DFT results

ScOI (Pmmn, #59) / the RPA on parting layers (on PBEsol's orbitals, with r²SCAN+rVV10's spacing and relaxation) / exfoliation energy per unit area at the RPA level 11.0 meV/Å²